First-principles data

isolated slab with 4 metal-atom layers built from bulk ferroelectric Pca21 HfO<sub>2</sub> in the (111) orientation, bulk polarization along c, pristine surfaces
functional: r²SCAN+rVV10
remark: not checked against measurements; the k-mesh can miss a band edge
EA (bulk band edge, positive polar face): 1.54 eV
E<sub>ea</sub> relative to the bulk conduction-band edge (negatively polarised face): 3.30 eV

gas-phase ion-pair formation e⁻ + Hdmap → CH2NMe2⁺ + CH3CHOH⁻ + e⁻, parent molecule: 1-dimethylamino-2-propanol
functional: CCSD(T)//ωB97X-D3(BJ)
remark: not checked against measurements
thermochemical onset at 0 K: 9.14 eV

Nb,N-codoped t-HfO<sub>2</sub> (P42/nmc) with 3.12% Nb on the cation sublattice and 1.56% N on the anion sublattice, fully relaxed Hf<sub>31</sub>NbO<sub>63</sub>N supercell, one special quasi-random structure
functional: GGA-PBEsol
remark: the same calculation in r2SCAN+rVV10 missed its lab check; functionals disagree widely
direction-averaged clamped-strain static permittivity: 84.6
lowest principal low-frequency permittivity at constant strain, electronic plus ionic: 18.4
middle eigenvalue of the static dielectric tensor at fixed strain: 108.6
maximum principal value of the clamped static dielectric tensor (constant strain): 126.9

the gas-phase ligand exchange TaBr5 + AlCl3 → TaBr4Cl + AlBrCl2
functional: collision-limit rate theory on PBE0-D3(BJ)//ωB97X-D3(BJ)
remark: not checked against measurements; no saddle was found, and the real rate may be far lower
log10 k<sub>∞</sub> at 100 °C (upper limit, k<sub>∞</sub> in cm³ molecule⁻¹ s⁻¹): -9.7
log10 k<sub>∞</sub> at 200 °C (upper limit, k<sub>∞</sub> in cm³ molecule⁻¹ s⁻¹): -9.7
log10 k<sub>∞</sub> at 300 °C (upper limit, k<sub>∞</sub> in cm³ molecule⁻¹ s⁻¹): -9.6
log10 k<sub>∞</sub> at 400 °C (upper limit, k<sub>∞</sub> in cm³ molecule⁻¹ s⁻¹): -9.6

amorphous In-Ga-Zn-O (In:Ga:Zn = 5:1:3), In atom (neighbours O at 2.11, 2.17, 2.17, 2.18, 2.29 and 2.32 Å; nearest metal Zn at 3.25 Å; 5.1 Å from the defect) at an O vacancy (charge +1; the missing O was bonded to 3 In and 1 Zn; nearest metals In at 1.9 Å, In at 2.1 Å, In at 2.7 Å, Zn at 2.7 Å and In at 3.6 Å)
functional: r²SCAN
remark: a learned potential made the glass; it may ionize in a larger cell; this form is never the stable one in HSE06
spin-up minus spin-down s-electron count in the atomic PAW sphere: 0.003 electrons
p component of the local spin magnetization in the PAW sphere: 0.001 electrons
atomic d spin population ρ<sub>d</sub> within the PAW radius: 0.001 electrons

gas-phase dissociative ionization e⁻ + MoEtCl → MoCl + C2H5⁺ + 2 e⁻
functional: PBE0-D3(BJ)//ωB97X-D3(BJ)
remark: not checked against measurements
thermochemical onset at 0 K: 10.62 eV

gas-phase reaction IrCp(C2Me2)(CO) → IrCp(CO) + butyne, C2Me2: 2-butyne, butyne: 2-butyne
functional: a collision-limit estimate on ωB97M-V//PBE0-D3(BJ)
remark: not checked against measurements; a ground state's spin is unsure
upper-bound log10 k(p→∞) at 200 °C, with k in s⁻¹: -5.7
upper-bound log10 k(p→∞) at 300 °C, with k in s⁻¹: -1.3
upper-bound log10 k(p→∞) at 400 °C, with k in s⁻¹: 1.8

amorphous InGaZnO4 (cooled at 3 K/ps), O atom (bonded to 2 In and 2 Ga; 2.75 Å from the defect) at interstitial H (charge -1; as H on metal; nearest metals Ga at 1.7 Å, Zn at 1.8 Å, Ga at 2.5 Å, In at 2.9 Å and In at 3.2 Å)
functional: HSE06 on r²SCAN geometries
remark: such values missed their lab check; a learned potential made the glass; usually not the lowest form at this charge
¹⁷O quadrupolar coupling constant C_Q: -1.05 MHz

amorphous Si2N2O, reaction Si-N + HF → Si-F + H-N of one molecule with one Si-N bond, at one 1.63 Å bond picked for a low transition state, with the attacked Si bonded to 3 N and 1 O, and the leaving N to 2 Si at an angle of 126° to the bond
functional: PBE0-D3(BJ) on r²SCAN+rVV10 geometries
remark: a learned potential made the glass
calculated band gap at Γ of the host cell before the molecule is added: 4.96 eV

F substituting for one Ni atom at a depth of 3.8 Å in Si-terminated NiSi<sub>2</sub>(111), optimized geometry has F off its nominal site
functional: BEEF-vdW on rescaled rev-vdW-DF2 geometries
remark: the same calculation in rev-vdW-DF2 missed its lab check on pure metals
E<sub>sub</sub> (F from HF(g) − ½ H<sub>2</sub>(g), Ni to FM bulk Ni): 3.22 eV

tetragonal (P42/nmc) Hf<sub>0.5</sub>Zr<sub>0.5</sub>O<sub>2</sub> co-doped with Al on 12.5% and Ge on 6.25% of the cation sites, with compensating vacancies on 3.12% of the O sites, fully relaxed Hf<sub>13</sub>Zr<sub>13</sub>Al<sub>4</sub>Ge<sub>2</sub>O<sub>62</sub> supercell, one special quasi-random structure
functional: HSE
remark: not checked against measurements; the tetragonal cell is distorted, and is tetragonal only on average
shortest pseudocubic lattice parameter: 5.022 Å
intermediate axis length of the pseudocubic unit cell: 5.028 Å
longest cell edge in the pseudocubic setting: 5.192 Å

PtSi(011) (Si termination, axes b < a < c) with a N(CH<sub>3</sub>)<sub>2</sub> adlayer, periodic surface cell of 1.58 square nanometres
functional: optB88-vdW//rev-vdW-DF2
remark: not checked against measurements
mean formation energy per adsorbate at 0.6 per nm², referenced to CH<sub>4</sub>(g), NH<sub>3</sub>(g) and H<sub>2</sub>(g): 0.40 eV
mean formation energy per adsorbate at 1.9 per nm², referenced to CH<sub>4</sub>(g), NH<sub>3</sub>(g) and H<sub>2</sub>(g): 0.38 eV
mean formation energy per adsorbate at 2.5 per nm², referenced to CH<sub>4</sub>(g), NH<sub>3</sub>(g) and H<sub>2</sub>(g): 0.38 eV
mean formation energy per adsorbate at 3.2 per nm², referenced to CH<sub>4</sub>(g), NH<sub>3</sub>(g) and H<sub>2</sub>(g): 0.39 eV
mean formation energy per adsorbate at 3.8 per nm², referenced to CH<sub>4</sub>(g), NH<sub>3</sub>(g) and H<sub>2</sub>(g): 0.40 eV
mean formation energy per adsorbate at 4.4 per nm², referenced to CH<sub>4</sub>(g), NH<sub>3</sub>(g) and H<sub>2</sub>(g): 0.45 eV

(110) surface of silicon covered by hydrogen atoms, band of the Si-H stretch of SiH bonded to Ge and two Si (one mode per cell) at the reacting site before the step H* + H* → H2(g) (at two bonded surface atoms (Ge-H and Ge-H)), slab model with a cell area of 1.3 nm²
functional: GGA-PBEsol
remark: not checked against measurements
IR intensity per cell with the field normal to the surface: 8.3 km/mol

unsupported (110) thin film of fluorite-structured CeO<sub>2</sub> (Fm-3m) with 8 cation layers, H<sub>2</sub>O adsorbed on both faces, 1 per 42 Å² on each
functional: PBEsol on r²SCAN+rVV10 geometries
remark: not checked against measurements; sensitive to the arrangement of H
abs(E<sub>vac</sub>(top face) − E<sub>vac</sub>(bottom face)): 0.05 eV

InGaZnO<sub>4</sub> (R3m) containing 3.1×10²¹ cm⁻³ of Lu_Zn defects (25% of Zn sites), host crystal with unmixed Ga and Zn layers at its undoped r2SCAN lattice constants, regularly spaced neutral dopants, without spin-orbit effects
functional: HSE06 on r²SCAN geometries
remark: not checked against measurements
carrier group velocity at the Fermi surface divided by that of the pristine host band, corrected for the array's zone folding: 1.04
spectral weight of the band crossing E<sub>F</sub> after unfolding: 97 %
proportion of the band's wavefunction weight on Lu sites at E = E<sub>F</sub>: 2.2 %
contribution of the replaced host atom to the band at the Fermi surface before doping: 2.0 %

the reaction Al(C2H5)I2* → AlI2* + C2H5* on Al-terminated Al3Ta(110)
functional: RPBE//rev-vdW-DF2
energy barrier for the surface reaction from the adsorbed initial state: 0.75 eV
transition-state energy referenced to the vapour-phase reactant: -0.37 eV

cubic MgO (Fm-3m), C<sub>O</sub>, charge -2, Oh symmetry
functional: HSE06 at r²SCAN's lattice
average distance between the defect C atom and 6 neighboring Mg atoms: 2.056 Å

bare NiAl (110) substrate, surface Al atom (bonded to 6 Ni and 4 Al, and to O of the adsorbate; 0.1 Å above the adsorbate-free surface's top heavy atom; one of 2 alike) beside intact adsorbed SO2, θ = 1.08 nm⁻²
functional: r²SCAN on r²SCAN+rVV10 geometries
Q<sub>Bader</sub> of Al (ground state): 1.86 e
Bader charge on core-ionised Al, counting the hole's positive charge: 0.61 e
peak-to-peak variation of the initial-state aluminum 2p3/2 shift among like atoms: 0.06 eV

Ge–Ge bond scission by HF<sub>2</sub>⁻ in water for the germanium model cluster Ge(GeH<sub>3</sub>)<sub>2</sub>(OH)–GeH<sub>3</sub>, microsolvated by 3 additional H2O, c(etchant) = 1 mol/L, direct path without an adduct
functional: ωB97M-V/SMD//B3LYP-D4
remark: this method missed its lab check
ΔG(separated reactants → reactant complex) at 25 °C: 20.1 kJ/mol
free energy of activation for step 1 (Ge-Ge bond rupture with Ge-F bond formation) relative to the separate reactants at 25 °C: 119.0 kJ/mol
relative Gibbs energy ΔG of the intermediate (bond cleaved, incoming group bound to the central atom, 25 °C, separated reactants as zero): 113.7 kJ/mol
Gibbs free energy of TS2 (3 H transfers) relative to the separated reactants at 25 °C: 135.3 kJ/mol
ΔG of the product complex vs. separated reactants (25 °C): 10.7 kJ/mol

bare TiN (100) substrate, Si atom (in C3H9Si; bonded to 3 C, and to N of the surface) of the adsorbed product of the step SiMe3(NMe2) → SiMe3* + NMe2*, θ = 0.86 nm⁻²
functional: r²SCAN+rVV10
remark: the product may have lower forms
smallest bond length d(Si–C): 1.88 Å
longest Si–C bond length: 1.89 Å
interatomic distance of the Si-N bond (adsorbate to substrate): 1.75 Å
perpendicular height above the outermost heavy atom of the adsorbate-free substrate: 2.0 Å

the reaction CH3C(C)(CH3)NH2* → CH3C(C)CH3* + NH2* on Ni(111)
functional: r²SCAN+rVV10//rev-vdW-DF2
remark: the same calculation in rev-vdW-DF2 missed its lab check
energy barrier for the surface reaction from the adsorbed initial state: 1.13 eV

gas-phase reaction Li(hfac) → Li + hfac, hfac: hexafluoroacetylacetonato
functional: a collision-limit estimate on ωB97M(2)//PBE0-D3(BJ)
remark: not checked against measurements
upper-bound log10 k(p→∞) at 200 °C, with k in s⁻¹: -40.4
upper-bound log10 k(p→∞) at 300 °C, with k in s⁻¹: -30.3
upper-bound log10 k(p→∞) at 400 °C, with k in s⁻¹: -23.2

non-crystalline SiO<sub>2</sub> with 4.1 surface OH groups per square nanometer, reaction O-H* + SiMe2(tBu)(NMe2) → O-SiMe2(tBu)* + HNMe2 (SiMe2(tBu)(NMe2) = (tert-butyl)(dimethylamino)dimethylsilane), 1.45 nm² supercell, gas pressure 10 Pa
functional: transition-state theory on r²SCAN+rVV10
remark: this method missed its lab check on sticking probabilities; a lower path may exist; one patch of a glass that a learned potential made; the slab has a lower form
log10(r<sub>net</sub> / s⁻¹) per site at 150 °C, competing reactions neglected: -1.4
log10(r<sub>net</sub> / s⁻¹) per site at 250 °C, competing reactions neglected: -1.8
log10(r<sub>net</sub> / s⁻¹) per site at 350 °C, competing reactions neglected: -2.0
log10(r<sub>net</sub> / s⁻¹) per site at 450 °C, competing reactions neglected: -2.2

rutile TiO<sub>2</sub> with 1 Ti replaced by Al and 1 by Sb in a supercell of 8 formula units, lowest-energy atomic arrangement found, Imm2 after optimization at zero stress, referred to ideal rutile axes a ≤ b
functional: PBEsol on r²SCAN+rVV10 geometries
remark: this method missed its lab check
ε<sub>∞</sub>,aa: 6.22
ε^∞_bb: 6.22
ε<sub>∞</sub> along c: 7.27

the gas-phase ion-pair formation e⁻ + WF3Cl2 → WF3Cl⁺ + Cl⁻ + e⁻
functional: r²SCAN-D4//ωB97X-D3(BJ)
remark: not checked against measurements
thermochemical onset at 0 K: 8.35 eV

Si<sub>0.5</sub>Ge<sub>0.5</sub>(100)-(2×1), with one F on each dimer atom, etch step (*Si)2(*SiF)GeF → the surface without it + GeF2(g) (GeF2 leaving, with its neighbour's F), initial bond lengths at one Ge site: Ge–F 1.74 Å, Ge–Si 2.40, 2.41, 2.46 Å, cell area 1.22 nm²
functional: r²SCAN+rVV10
remark: this method missed its lab check on barriers; for the first to leave a perfect terrace; one random arrangement of the alloy; the products lie above the transition state; the saddle covers only part of the step
activation energy: 1.96 eV

orthorhombic Ca<sub>2</sub>Cu (Pnma), r²SCAN geometry, b < a < c setting
functional: LAK
remark: without dispersion, so weakly bound layers or chains may lie too far apart
ρλ along the a axis at constant λ: 20.9 ×10⁻¹⁶ Ω m²
ρ₀λ product along b (constant mean free path approximation): 16.4 ×10⁻¹⁶ Ω m²
ρλ along the c axis at constant λ: 19.7 ×10⁻¹⁶ Ω m²
resistivity × mean free path (constant MFP, based on direction-averaged conductivity): 18.8 ×10⁻¹⁶ Ω m²

2D MoS<sub>2</sub> (one monolayer thick) after swapping 5.7 S atoms per square nanometre for F, in-plane supercell area: 1.40 nm2
functional: RPBE//r²SCAN+rVV10
remark: a rebuilt layer, which a real surface needn't reach
change in vacuum level on surface modification, aligned to the potential in the slab interior: -0.19 eV

bare RuAl(110), surface Ru atom (bonded to H, 6 Al and 4 Ru, and to Si of the adsorbate; 0.1 Å above the adsorbate-free surface's top heavy atom; one of 2 alike) beside reacted SiH2(NMe2)2 (split into C4H12N2Si (on Al and Ru) and 2 × H (on Ru)), coverage 1.00 per nm²
functional: PBEsol ΔSCF on r²SCAN+rVV10 geometries
remark: its lab check passed, but had no case like this; its calibration, in a metal, may not carry over; other products may be lower
Ru 3d5/2 XPS peak position on a Fermi-referenced binding-energy scale calibrated with one measured line: 278.88 eV

h-BN-like GaN with 16.7% Y substitution on the cation sublattice, layers constrained to be planar, in-plane cell vectors of the wurtzite phase's (0001) plane scaled by +2% biaxial strain, one special quasi-random Ga<sub>40</sub>Y<sub>8</sub>N<sub>48</sub> cell
functional: r²SCAN+rVV10
volume/cation: 23.87 Å³
axial ratio c/a: 1.466
average biaxial film stress σ<sub>f</sub> (compressive negative): -7.4 GPa

reaction Co(CH2CHCH2)(CO)3(g) + 2 SiH4(g) → CoSi2(s) + CH3CHCH2(g) + 3 CO(g) + 7/2 H2(g)
functional: RPBE//rev-vdW-DF2
remark: this method missed its lab check, putting depositions too far uphill
electronic energy change of the reaction, ΔE: 0.32 eV
ΔG<sub>rxn</sub> (200 °C, each gas at 1 bar): -2.60 eV
ΔG<sub>rxn</sub> (300 °C, each gas at 1 bar): -3.17 eV
ΔG<sub>rxn</sub> (400 °C, each gas at 1 bar): -3.73 eV

gas-phase addition of Si<sub>2</sub>H<sub>6</sub> to MoO<sub>2</sub>Cl<sub>2</sub> to form MoO(SiH<sub>3</sub>O)(SiH<sub>3</sub>)Cl<sub>2</sub>
functional: ωB97X-D3(BJ)
Hirshfeld charge of the molybdenum atom in the product: 0.77 e
Hirshfeld charge q(Si) at the product's reaction site: 0.39 e